{"formula": "InMg8Rh2", "sg": "C2/m, No. 12", "xc": "DFT (r2SCAN)", "CIE L*": 87, "color coordinate a*": 1, "b*": 1, "metric chroma C*ab": 1}
{"formula": "Mg2Pd5Au", "sg": "Pbam", "xc": "DFT (r2SCAN)", "CIE L*": 79, "color coordinate a*": 2, "b*": -2, "metric chroma C*ab": 3}